We ran r2SCAN+SOC on holes in the valence band of As1 Ir1 Sb1 (space group No. 14) (remark: The undoped crystal's own electrons and holes change the coefficient by 10 μV/K or more up to 10¹⁸ per cm³ at 900 K, and the second set's often at heavier doping and lower temperature too. Those values hang on the gap, and on giving electrons and holes the same relaxation time. r2SCAN usually makes a gap too narrow. HSE06 gives these bands a gap of 1.22 eV) and found that its Seebeck coefficient S at T = 900 K and doping concentration 1e+18 cm⁻³ is 427 μV K⁻¹, its Seebeck coefficient S at T = 900 K and doping concentration 1e+19 cm⁻³ is 510 μV K⁻¹, its Seebeck coefficient S at T = 900 K and doping concentration 1e+20 cm⁻³ is 323 μV K⁻¹ and its Seebeck coefficient S at T = 900 K and doping concentration 1e+21 cm⁻³ is 147 μV K⁻¹.

We ran HSE06+SOC on holes in BaBe2(BO3)2 (space group Fddd) and found that its Seebeck coefficient S at T = 900 K and doping concentration 1e+18 cm⁻³ is 805 μV K⁻¹, its Seebeck coefficient S at T = 900 K and doping concentration 1e+19 cm⁻³ is 606 μV K⁻¹, its Seebeck coefficient S at T = 900 K and doping concentration 1e+20 cm⁻³ is 408 μV K⁻¹ and its Seebeck coefficient S at T = 900 K and doping concentration 1e+21 cm⁻³ is 214 μV K⁻¹.

We ran r2SCAN+SOC on CB electrons in Ni2In-type CaF2 and found that its Seebeck coefficient S at T = 900 K and doping concentration 1e+18 cm⁻³ is -589 μV K⁻¹, its Seebeck coefficient S at T = 900 K and doping concentration 1e+19 cm⁻³ is -391 μV K⁻¹, its Seebeck coefficient S at T = 900 K and doping concentration 1e+20 cm⁻³ is -202 μV K⁻¹ and its Seebeck coefficient S at T = 900 K and doping concentration 1e+21 cm⁻³ is -70 μV K⁻¹.

When CB electrons in O4 S1 Sn1 (space group No. 2) is calculated with HSE06+SOC, the Seebeck coefficient S at T = 900 K and doping concentration 1e+18 cm⁻³ is -686 μV K⁻¹, the Seebeck coefficient S at T = 900 K and doping concentration 1e+19 cm⁻³ is -488 μV K⁻¹, the Seebeck coefficient S at T = 900 K and doping concentration 1e+20 cm⁻³ is -295 μV K⁻¹ and the Seebeck coefficient S at T = 900 K and doping concentration 1e+21 cm⁻³ is -132 μV K⁻¹.

When holes in the valence band of Be1 Cd1 Te2 (space group No. 31) is calculated with HSE06+SOC, the Seebeck coefficient S at T = 900 K and doping concentration 1e+18 cm⁻³ is 592 μV K⁻¹, the Seebeck coefficient S at T = 900 K and doping concentration 1e+19 cm⁻³ is 395 μV K⁻¹, the Seebeck coefficient S at T = 900 K and doping concentration 1e+20 cm⁻³ is 212 μV K⁻¹ and the Seebeck coefficient S at T = 900 K and doping concentration 1e+21 cm⁻³ is 69 μV K⁻¹.

When CB electrons in B2 K1 O6 Ta1 (space group No. 31) is calculated with r2SCAN+SOC, the Seebeck coefficient S at T = 900 K and doping concentration 1e+18 cm⁻³ is -712 μV K⁻¹, the Seebeck coefficient S at T = 900 K and doping concentration 1e+19 cm⁻³ is -514 μV K⁻¹, the Seebeck coefficient S at T = 900 K and doping concentration 1e+20 cm⁻³ is -318 μV K⁻¹ and the Seebeck coefficient S at T = 900 K and doping concentration 1e+21 cm⁻³ is -141 μV K⁻¹.

When holes in the valence band of Cl1 H2 Nd1 O2 (space group No. 11) is calculated with HSE06, the Seebeck coefficient S at T = 900 K and doping concentration 1e+18 cm⁻³ is 798 μV K⁻¹, the Seebeck coefficient S at T = 900 K and doping concentration 1e+19 cm⁻³ is 600 μV K⁻¹, the Seebeck coefficient S at T = 900 K and doping concentration 1e+20 cm⁻³ is 402 μV K⁻¹ and the Seebeck coefficient S at T = 900 K and doping concentration 1e+21 cm⁻³ is 212 μV K⁻¹.

We ran HSE06+SOC on holes in the valence band of Cd1 O6 Pb2 U1 (space group No. 14) and found that its Seebeck coefficient S at T = 900 K and doping concentration 1e+18 cm⁻³ is 752 μV K⁻¹, its Seebeck coefficient S at T = 900 K and doping concentration 1e+19 cm⁻³ is 554 μV K⁻¹, its Seebeck coefficient S at T = 900 K and doping concentration 1e+20 cm⁻³ is 356 μV K⁻¹ and its Seebeck coefficient S at T = 900 K and doping concentration 1e+21 cm⁻³ is 164 μV K⁻¹.

We ran HSE06+SOC on CB electrons in arsenopyrite-type IrN2 and found that its Seebeck coefficient S at T = 900 K and doping concentration 1e+18 cm⁻³ is -337 μV K⁻¹, its Seebeck coefficient S at T = 900 K and doping concentration 1e+19 cm⁻³ is -598 μV K⁻¹, its Seebeck coefficient S at T = 900 K and doping concentration 1e+20 cm⁻³ is -409 μV K⁻¹ and its Seebeck coefficient S at T = 900 K and doping concentration 1e+21 cm⁻³ is -220 μV K⁻¹.

When electrons in Sr3Al3TaSi2O14 (space group P321) is calculated with r2SCAN+SOC (remark: The electrons are so heavy that they may hop rather than move in bands, which the calculation assumes), the Seebeck coefficient S at T = 900 K and doping concentration 1e+18 cm⁻³ is -795 μV K⁻¹, the Seebeck coefficient S at T = 900 K and doping concentration 1e+19 cm⁻³ is -597 μV K⁻¹, the Seebeck coefficient S at T = 900 K and doping concentration 1e+20 cm⁻³ is -398 μV K⁻¹ and the Seebeck coefficient S at T = 900 K and doping concentration 1e+21 cm⁻³ is -192 μV K⁻¹.

We ran r2SCAN+SOC on holes in the valence band of ordered Mg0.25Hg0.25Zn0.5S (space group No. 121) and found that its Seebeck coefficient S at T = 900 K and doping concentration 1e+18 cm⁻³ is 766 μV K⁻¹, its Seebeck coefficient S at T = 900 K and doping concentration 1e+19 cm⁻³ is 568 μV K⁻¹, its Seebeck coefficient S at T = 900 K and doping concentration 1e+20 cm⁻³ is 372 μV K⁻¹ and its Seebeck coefficient S at T = 900 K and doping concentration 1e+21 cm⁻³ is 187 μV K⁻¹.

When electrons in Sr3AlSb3 (space group Cmce) is calculated with r2SCAN+SOC (remark: The undoped crystal's own electrons and holes change the coefficient by 10 μV/K or more up to 10¹⁹ per cm³ at 900 K, and the second set's often at heavier doping and lower temperature too. Those values hang on the gap, and on giving electrons and holes the same relaxation time. r2SCAN usually makes a gap too narrow. HSE06 gives these bands a gap of 0.83 eV), the Seebeck coefficient S at T = 900 K and doping concentration 1e+18 cm⁻³ is -216 μV K⁻¹, the Seebeck coefficient S at T = 900 K and doping concentration 1e+19 cm⁻³ is -378 μV K⁻¹, the Seebeck coefficient S at T = 900 K and doping concentration 1e+20 cm⁻³ is -216 μV K⁻¹ and the Seebeck coefficient S at T = 900 K and doping concentration 1e+21 cm⁻³ is -78 μV K⁻¹.

When CB electrons in Ag3 P1 Se4 (space group No. 121) is calculated with r2SCAN+SOC (remark: The undoped crystal's own electrons and holes change the coefficient by 10 μV/K or more up to 10¹⁸ per cm³ at 900 K, and the second set's often at heavier doping and lower temperature too. Those values hang on the gap, and on giving electrons and holes the same relaxation time. r2SCAN usually makes a gap too narrow. HSE06 gives these bands a gap of 1.29 eV), the Seebeck coefficient S at T = 900 K and doping concentration 1e+18 cm⁻³ is -269 μV K⁻¹, the Seebeck coefficient S at T = 900 K and doping concentration 1e+19 cm⁻³ is -206 μV K⁻¹ and the Seebeck coefficient S at T = 900 K and doping concentration 1e+20 cm⁻³ is -108 μV K⁻¹.

We ran r2SCAN+SOC on electrons in Ca12Al14O33 (space group I-4) and found that its Seebeck coefficient S at T = 900 K and doping concentration 1e+18 cm⁻³ is -557 μV K⁻¹, its Seebeck coefficient S at T = 900 K and doping concentration 1e+19 cm⁻³ is -360 μV K⁻¹ and its Seebeck coefficient S at T = 900 K and doping concentration 1e+20 cm⁻³ is -174 μV K⁻¹.

We ran HSE06+SOC on holes in RbGeIO6 (space group P312) (remark: The holes are so heavy that they may hop rather than move in bands, which the calculation assumes) and found that its Seebeck coefficient S at T = 900 K and doping concentration 1e+18 cm⁻³ is 914 μV K⁻¹, its Seebeck coefficient S at T = 900 K and doping concentration 1e+19 cm⁻³ is 716 μV K⁻¹, its Seebeck coefficient S at T = 900 K and doping concentration 1e+20 cm⁻³ is 518 μV K⁻¹ and its Seebeck coefficient S at T = 900 K and doping concentration 1e+21 cm⁻³ is 318 μV K⁻¹.

When CB electrons in Co1 Si1 Ta1 (space group No. 62) is calculated with HSE06+SOC, the Seebeck coefficient S at T = 900 K and doping concentration 1e+18 cm⁻³ is -1 μV K⁻¹, the Seebeck coefficient S at T = 900 K and doping concentration 1e+19 cm⁻³ is -1 μV K⁻¹, the Seebeck coefficient S at T = 900 K and doping concentration 1e+20 cm⁻³ is -3 μV K⁻¹ and the Seebeck coefficient S at T = 900 K and doping concentration 1e+21 cm⁻³ is -21 μV K⁻¹.

We ran r2SCAN+SOC on holes in ZnBeTe2 (space group Pmn21) and found that its Seebeck coefficient S at T = 900 K and doping concentration 1e+18 cm⁻³ is 573 μV K⁻¹, its Seebeck coefficient S at T = 900 K and doping concentration 1e+19 cm⁻³ is 378 μV K⁻¹, its Seebeck coefficient S at T = 900 K and doping concentration 1e+20 cm⁻³ is 203 μV K⁻¹ and its Seebeck coefficient S at T = 900 K and doping concentration 1e+21 cm⁻³ is 77 μV K⁻¹.

When holes in the valence band of As1 Rh1 Ti1 (space group No. 216) is calculated with HSE06+SOC, the Seebeck coefficient S at T = 900 K and doping concentration 1e+18 cm⁻³ is 741 μV K⁻¹, the Seebeck coefficient S at T = 900 K and doping concentration 1e+19 cm⁻³ is 543 μV K⁻¹, the Seebeck coefficient S at T = 900 K and doping concentration 1e+20 cm⁻³ is 348 μV K⁻¹ and the Seebeck coefficient S at T = 900 K and doping concentration 1e+21 cm⁻³ is 171 μV K⁻¹.

When CB electrons in Ge1 S1 Sb1 (space group No. 52) is calculated with r2SCAN+SOC, the Seebeck coefficient S at T = 900 K and doping concentration 1e+18 cm⁻³ is -693 μV K⁻¹, the Seebeck coefficient S at T = 900 K and doping concentration 1e+19 cm⁻³ is -495 μV K⁻¹, the Seebeck coefficient S at T = 900 K and doping concentration 1e+20 cm⁻³ is -299 μV K⁻¹ and the Seebeck coefficient S at T = 900 K and doping concentration 1e+21 cm⁻³ is -115 μV K⁻¹.

When holes in Y3Ga5TiO14 (space group P321) is calculated with HSE06+SOC, the Seebeck coefficient S at T = 900 K and doping concentration 1e+18 cm⁻³ is 799 μV K⁻¹, the Seebeck coefficient S at T = 900 K and doping concentration 1e+19 cm⁻³ is 600 μV K⁻¹, the Seebeck coefficient S at T = 900 K and doping concentration 1e+20 cm⁻³ is 403 μV K⁻¹ and the Seebeck coefficient S at T = 900 K and doping concentration 1e+21 cm⁻³ is 211 μV K⁻¹.

When CB electrons in As4 Si3 (space group No. 215) is calculated with HSE06+SOC, the Seebeck coefficient S at T = 900 K and doping concentration 1e+18 cm⁻³ is -374 μV K⁻¹, the Seebeck coefficient S at T = 900 K and doping concentration 1e+19 cm⁻³ is -404 μV K⁻¹, the Seebeck coefficient S at T = 900 K and doping concentration 1e+20 cm⁻³ is -219 μV K⁻¹ and the Seebeck coefficient S at T = 900 K and doping concentration 1e+21 cm⁻³ is -83 μV K⁻¹.

When holes in the valence band of F13 Hf2 Na5 (space group No. 12) is calculated with HSE06+SOC (remark: The holes are so heavy that they may hop rather than move in bands, which the calculation assumes), the Seebeck coefficient S at T = 900 K and doping concentration 1e+18 cm⁻³ is 851 μV K⁻¹, the Seebeck coefficient S at T = 900 K and doping concentration 1e+19 cm⁻³ is 653 μV K⁻¹, the Seebeck coefficient S at T = 900 K and doping concentration 1e+20 cm⁻³ is 454 μV K⁻¹ and the Seebeck coefficient S at T = 900 K and doping concentration 1e+21 cm⁻³ is 255 μV K⁻¹.

When holes in LiNbO3-type PbZnO3 (space group R3c) is calculated with HSE06+SOC, the Seebeck coefficient S at T = 900 K and doping concentration 1e+18 cm⁻³ is 617 μV K⁻¹, the Seebeck coefficient S at T = 900 K and doping concentration 1e+19 cm⁻³ is 665 μV K⁻¹, the Seebeck coefficient S at T = 900 K and doping concentration 1e+20 cm⁻³ is 469 μV K⁻¹ and the Seebeck coefficient S at T = 900 K and doping concentration 1e+21 cm⁻³ is 273 μV K⁻¹.

We ran r2SCAN+SOC on CB electrons in B1 O3 Rh1 (space group No. 167) (remark: The undoped crystal's own electrons and holes change the coefficient by 10 μV/K or more up to 10¹⁸ per cm³ at 900 K, and the second set's often at heavier doping and lower temperature too. Those values hang on the gap, and on giving electrons and holes the same relaxation time. r2SCAN usually makes a gap too narrow. HSE06 gives these bands a gap of 3.13 eV) and found that its Seebeck coefficient S at T = 900 K and doping concentration 1e+18 cm⁻³ is -837 μV K⁻¹, its Seebeck coefficient S at T = 900 K and doping concentration 1e+19 cm⁻³ is -653 μV K⁻¹, its Seebeck coefficient S at T = 900 K and doping concentration 1e+20 cm⁻³ is -455 μV K⁻¹ and its Seebeck coefficient S at T = 900 K and doping concentration 1e+21 cm⁻³ is -259 μV K⁻¹.